Calculated properties

1. SnAt2 in P63mc: rVV10 bulk elastic modulus 18 GPa
2. CdIn3Ir2Sr4 in Cm, #8: MACE-MPA-0 (machine-learned potential) bulk elastic modulus 36 GPa
3. SSe5Sn5 in C2/m, #12: PET-MAD-S 1.6 (machine-learned potential) bulk elastic modulus 44 GPa
4. PbS6SnSr4 in C2, #5: SevenNet-l3i5 (machine-learned potential) bulk elastic modulus 50 GPa
5. Ir4Sc3Ti in P4/mmm, #123: PET-MAD-S 1.6 (machine-learned potential) bulk elastic modulus 167 GPa
6. CaCuGa2Pt in I-4m2, #119: PET-OMAD-S (machine-learned potential) bulk elastic modulus 82 GPa
7. VCu2 in Cmcm: PET-OMat-S (machine-learned potential) bulk elastic modulus 136 GPa
8. LaInAl in P-6m2: PET-OMat-S (machine-learned potential) bulk elastic modulus 53 GPa
9. ordered BaMo0.5W2.5Se3 in Pm, #6: PET-MAD-S 1.6 (machine-learned potential) bulk elastic modulus 54 GPa
10. H6LiMnRb2 in P-3m1, #164: r2SCAN bulk elastic modulus 18 GPa
11. BrHOSr in P6_3mc, #186: PBEsol bulk elastic modulus 37 GPa
12. Be3GeLi6Si2 in Imm2, #44: r2SCAN bulk elastic modulus 64 GPa